First-principles data

With r²SCAN-L, we obtain for LiAgO (space group Cmmm) (remark: doubtful: the cell and its end members may not have kept one structure) an enthalpy of mixing ΔH_mix from the P42/mnm end members Li2O and Ag2O of -24.39 meV atom⁻¹.